Simulation summary

With ωB97M-V/C-PCM//B3LYP-D4, we obtain for the H3O⁺-promoted hydrolysis of the Si–N bond of the Si3N4 model cluster SiF3-NHSiH3 in water (4 added explicit waters, c(etchant) = 1 mol/L, along the associative path) (remark: this method missed its lab check; probably too high, as the hydronium must stay beside the bond) a Gibbs energy of the reactant complex relative to the separated reactants (25 °C) of 36.2 kJ/mol, a Gibbs energy of the first transition state relative to the separated reactants (Si-O forms, 25 °C) of 58.7 kJ/mol, a Gibbs energy of the first intermediate relative to the separated reactants (adduct, 25 °C) of 52.5 kJ/mol, a Gibbs energy of the second transition state relative to the separated reactants (2 H transfers, 25 °C) of 47.5 kJ/mol, a Gibbs energy of the second intermediate relative to the separated reactants (adduct, 25 °C) of 5.9 kJ/mol and a Gibbs energy of the product complex relative to the separated reactants (25 °C) of -36.0 kJ/mol.
Calculations on the aqueous cleavage of the Si-O bond of Si(SiH3)3-OH (a cluster model of silicon) by acid hydrolysis with H3O⁺ (3 further explicit waters, etchant at 1 mol/L, associative path) with PBE0-D3(BJ)/SMD//B3LYP-D4 (remark: this method missed its lab check; probably too high, as the hydronium must stay beside the bond) yield a Gibbs energy of the reactant complex relative to the separated reactants (25 °C) of 23.6 kJ/mol, a Gibbs energy of the intermediate relative to the separated reactants (adduct, 25 °C) of 79.3 kJ/mol and a Gibbs energy of the product complex relative to the separated reactants (25 °C) of 21.1 kJ/mol.
Calculations on the Si-Si bond rupture of Si(OH)F-Si under attack by water (with help from H3PO4) in aqueous solution, on an edge of a ten-atom cage of silicon with H caps, as on a (100) face (cluster model) (3 added explicit waters, c(etchant) = 1 mol/L, along the associative path) with LC-ωPBE-D3(BJ)/SMD//B3LYP-D4 (remark: this method missed its lab check) yield a Gibbs energy of the reactant complex relative to the separated reactants (25 °C) of 4.8 kJ/mol, a Gibbs energy of the first intermediate relative to the separated reactants (adduct, 25 °C) of 79.8 kJ/mol, a Gibbs energy of the second transition state relative to the separated reactants (Si-Si breaks, 25 °C) of 102.9 kJ/mol, a Gibbs energy of the second intermediate relative to the separated reactants (with the bond broken and a new group on the center, 25 °C) of 82.6 kJ/mol, a Gibbs energy of the third transition state relative to the separated reactants (H transfer, 25 °C) of 88.1 kJ/mol and a Gibbs energy of the product complex relative to the separated reactants (25 °C) of -59.1 kJ/mol.
Calculations on the aqueous oxidation of the Ge-Ge bond of Ge(OGeH3)3-GeH3 (a cluster model of germanium under its native oxide) by H2O2 (3 further explicit waters, etchant at 1 mol/L, multistep oxidation) with r2SCAN-D4/SMD//B3LYP-D4 (remark: this method missed its lab check) yield a Gibbs energy of the reactant complex relative to the separated reactants (25 °C) of 11.4 kJ/mol, a Gibbs energy of the intermediate relative to the separated reactants (adduct, 25 °C) of 63.5 kJ/mol, a Gibbs energy of the second transition state relative to the separated reactants (Ge-O forms, Ge-Ge breaks, O-O breaks and H transfer, 25 °C) of 73.2 kJ/mol and a Gibbs energy of the product complex relative to the separated reactants (25 °C) of -352.2 kJ/mol.
Calculations on the aqueous cleavage of the Si-O bond of Si(OH)3-OSO2OH (a cluster model of SiO2 in sulfuric acid) by OH⁻ with N(CH3)4⁺ (reactants plus 3 explicit H2O, preformed etchant complex conc. 1 M, associative mechanism) with ωB97M-V/C-PCM//B3LYP-D4 (remark: this method missed its lab check) yield a Gibbs energy of the reactant complex relative to the separated reactants (25 °C) of -151.7 kJ/mol, a Gibbs energy of the first transition state relative to the separated reactants (Si-O forms, 25 °C) of -114.0 kJ/mol, a Gibbs energy of the intermediate relative to the separated reactants (adduct, 25 °C) of -111.8 kJ/mol and a Gibbs energy of the product complex relative to the separated reactants (25 °C) of -158.7 kJ/mol.
With ωB97M-V/C-PCM//B3LYP-D4, we obtain for acid hydrolysis of the Si–O bond in the low-k organosilicate cluster model Si(CH3)(OH)2-OSiH3 by aqueous H3O⁺ (4 added explicit waters, c(etchant) = 1 mol/L, along the associative path) (remark: this method missed its lab check; probably too high, as the hydronium must stay beside the bond) a Gibbs energy of the reactant complex relative to the separated reactants (25 °C) of 22.6 kJ/mol, a Gibbs energy of the intermediate relative to the separated reactants (adduct, 25 °C) of 78.9 kJ/mol, a Gibbs energy of the second transition state relative to the separated reactants (Si-O breaks and H transfer, 25 °C) of 83.1 kJ/mol and a Gibbs energy of the product complex relative to the separated reactants (25 °C) of 46.7 kJ/mol.
Calculations on NH4⁺-assisted cleavage by F⁻ of the Ge–Si bond in a Ge(OH)3-SiH3 cluster representing SiGe in water (reactants plus 3 explicit H2O, preformed etchant complex conc. 1 M, associative mechanism) with PBE0-D3(BJ)/SMD//B3LYP-D4 (remark: this method missed its lab check) yield a Gibbs energy of the reactant complex relative to the separated reactants (25 °C) of 11.5 kJ/mol, a Gibbs energy of the first transition state relative to the separated reactants (Ge-F forms, 25 °C) of 29.9 kJ/mol, a Gibbs energy of the intermediate relative to the separated reactants (adduct, 25 °C) of 25.7 kJ/mol, a Gibbs energy of the second transition state relative to the separated reactants (Ge-Si breaks and H transfer, 25 °C) of 147.3 kJ/mol and a Gibbs energy of the product complex relative to the separated reactants (25 °C) of 13.2 kJ/mol.
Calculations on Si-Ge bond oxidation in an aqueous medium with Cl2 as the oxidizing agent (SiGe represented by a SiH2(GeH3)-GeH3 cluster) (etchant conc. 1 M, single-step oxidation, 3 added explicit H₂O) with PBE0-D3(BJ)/SMD//B3LYP-D4 (remark: this method missed its lab check) yield a Gibbs energy of the reactant complex relative to the separated reactants (25 °C) of 26.1 kJ/mol, a Gibbs energy of the transition state relative to the separated reactants (Si-Cl forms, Ge-Cl forms, Si-Ge breaks and Cl-Cl breaks, 25 °C) of 77.9 kJ/mol and a Gibbs energy of the product complex relative to the separated reactants (25 °C) of -305.4 kJ/mol.
Calculations on the reaction in water in which H2O2, acting with the F⁻ anion, oxidizes the Ge–Si bond of GeH3-SiH3 (a molecular model of SiGe) (3 additional explicit water molecules, 1 M preassociated etchant, stepwise oxidation) with ωB97M-V/SMD//B3LYP-D4 (remark: this method missed its lab check) yield a Gibbs energy of the reactant complex relative to the separated reactants (25 °C) of 24.5 kJ/mol, a Gibbs energy of the first transition state relative to the separated reactants (Si-F forms, 25 °C) of 48.6 kJ/mol, a Gibbs energy of the first intermediate relative to the separated reactants (with the bond whole, 25 °C) of 40.6 kJ/mol, a Gibbs energy of the second intermediate relative to the separated reactants (with the bond broken and nothing in its place, 25 °C) of 50.9 kJ/mol, a Gibbs energy of the third intermediate relative to the separated reactants (with the bond broken and nothing in its place, 25 °C) of 48.3 kJ/mol and a Gibbs energy of the fourth transition state relative to the separated reactants (Ge-O forms and O-O breaks, 25 °C) of 96.5 kJ/mol.
Calculations on zirconium–oxygen bond rupture by the combined action of HF and H3O⁺ in water for the Zr(OSiH3)2(OH)–OSiH3 cluster representing zirconium silicate (route starting with metal binding of the new group, in 1 M pre-associated etchant with 3 extra explicit solvent waters) with ωB97M-V/C-PCM//B3LYP-D4 (remark: this method missed its lab check; includes the metal's uptake of water; the metal may hold too few waters; forms with a further bridge, which can be much lower, were left out) yield a Gibbs energy of the reactant complex relative to the separated reactants (25 °C) of -76.8 kJ/mol, a Gibbs energy of the first transition state relative to the separated reactants (Zr-F forms, 25 °C) of -56.3 kJ/mol, a Gibbs energy of the first intermediate relative to the separated reactants (with the bond whole and a new group other than water on the metal, 25 °C) of -58.6 kJ/mol, a Gibbs energy of the second transition state relative to the separated reactants (2 H transfers, 25 °C) of -49.6 kJ/mol, a Gibbs energy of the second intermediate relative to the separated reactants (with the bond whole and a new group other than water on the metal, 25 °C) of -104.2 kJ/mol and a Gibbs energy of the third intermediate relative to the separated reactants (with the bond whole and a new group other than water on the metal, 25 °C) of -96.7 kJ/mol.
With LC-ωPBE-D3(BJ)/SMD//B3LYP-D4, we obtain for the aqueous cleavage of the Ti-N bond of Ti(OH)3-NHTi(OH)3 (a cluster model of the oxidised surface of a nitride of Ti) by NH2OH (by its O) (3 additional explicit waters, etchant concentration 1 mol/L, via initial coordination of the entering group to the metal) (remark: this method missed its lab check; includes the metal's uptake of water; the metal may hold too few waters; forms with a further bridge, which can be much lower, were left out) a Gibbs energy of the reactant complex relative to the separated reactants (25 °C) of -28.6 kJ/mol, a Gibbs energy of the first transition state relative to the separated reactants (Ti-O forms and H transfer, 25 °C) of -15.5 kJ/mol and a Gibbs energy of the intermediate relative to the separated reactants (with the bond whole and a new group other than water on the metal, 25 °C) of -34.8 kJ/mol.
With LC-ωPBE-D3(BJ)/SMD//B3LYP-D4, we obtain for the aqueous oxidation of the Si-H bond of Si(OH)3-H by H2O2 with HCl (3 further explicit waters, etchant at 1 mol/L, its parts already together, multistep oxidation) (remark: this method missed its lab check) a Gibbs energy of the reactant complex relative to the separated reactants (25 °C) of 20.1 kJ/mol, a Gibbs energy of the first transition state relative to the separated reactants (Si-O forms and 2 H transfers, 25 °C) of 64.6 kJ/mol, a Gibbs energy of the intermediate relative to the separated reactants (adduct, 25 °C) of 50.0 kJ/mol, a Gibbs energy of the second transition state relative to the separated reactants (H-O forms, Si-H breaks, O-O breaks and 2 H transfers, 25 °C) of 126.4 kJ/mol and a Gibbs energy of the product complex relative to the separated reactants (25 °C) of -444.3 kJ/mol.
With ωB97M-V/C-PCM//B3LYP-D4, we obtain for the aqueous cleavage of the Ga-N bond of Ga(OH)2(H2O)-NH2 (a cluster model of GaN) by H3PO4 (3 further explicit waters, etchant at 1 mol/L, a path on which the metal first binds the new group) (remark: this method missed its lab check; includes the metal's uptake of water; the metal may hold too few waters) a Gibbs energy of the reactant complex relative to the separated reactants (25 °C) of 0.8 kJ/mol and a Gibbs energy of the first transition state relative to the separated reactants (Ga-O forms, 25 °C) of 7.0 kJ/mol.
With r2SCAN-D4/SMD//B3LYP-D4, we obtain for the aqueous reaction in which the ClO⁻ anion oxidizes the germanium–silicon bond of the SiGe model cluster Ge(SiH3)3-SiH3 (extra explicit H2O: 3, etchant: 1 mol/L, reaction type: multistep oxidation) (remark: this method missed its lab check) a Gibbs energy of the reactant complex relative to the separated reactants (25 °C) of 38.9 kJ/mol, a Gibbs energy of the first transition state relative to the separated reactants (Si-O forms, 25 °C) of 44.3 kJ/mol, a Gibbs energy of the intermediate relative to the separated reactants (with the bond whole, 25 °C) of 40.6 kJ/mol, a Gibbs energy of the second transition state relative to the separated reactants (Ge-O forms, Ge-Si breaks and O-Cl breaks, 25 °C) of 31.1 kJ/mol and a Gibbs energy of the product complex relative to the separated reactants (25 °C) of -346.5 kJ/mol.
With ωB97M-V/C-PCM//B3LYP-D4, we obtain for the aqueous cleavage of the Ga-N bond of GaF2(H2O)-NHGa(OH)2(H2O) (a cluster model of GaN) by acid hydrolysis with H3O⁺ (3 further explicit waters, etchant at 1 mol/L, hydrolysis) (remark: this method missed its lab check; includes the metal's uptake of water; the metal may hold too few waters; forms with a further bridge, which can be much lower, were left out) a Gibbs energy of the reactant complex relative to the separated reactants (25 °C) of -36.7 kJ/mol, a Gibbs energy of the transition state relative to the separated reactants (Ga-N breaks and H transfer, 25 °C) of 48.8 kJ/mol and a Gibbs energy of the product complex relative to the separated reactants (25 °C) of -60.5 kJ/mol.
With PBE0-D3(BJ)/SMD//B3LYP-D4, we obtain for the aqueous cleavage of the Si-O bond of SiF-O at a bridgehead of the cage Si(OSiH2O)3SiH (a cluster model of SiO2) by H3PO4 (3 added explicit waters, c(etchant) = 1 mol/L, along the associative path) (remark: this method missed its lab check) a Gibbs energy of the reactant complex relative to the separated reactants (25 °C) of 32.8 kJ/mol, a Gibbs energy of the first transition state relative to the separated reactants (Si-O forms, 25 °C) of 61.3 kJ/mol, a Gibbs energy of the intermediate relative to the separated reactants (adduct, 25 °C) of 46.7 kJ/mol, a Gibbs energy of the second transition state relative to the separated reactants (Si-O breaks and H transfer, 25 °C) of 57.5 kJ/mol and a Gibbs energy of the product complex relative to the separated reactants (25 °C) of 8.6 kJ/mol.